Computed values

1. Cu in Fm-3m, decohesion at a (100) layer of phosphorus atoms substituting for copper, 3.92 P atoms/nm² (1 per 4 primitive surface cells), charge-neutral supercell, cleaved between atomic layers 1.79 Å apart: PBEsol on rescaled r2SCAN geometries (remark: not checked against measurements) relaxed work of separation W<sub>sep</sub> (both surfaces combined) 3.18 J/m^2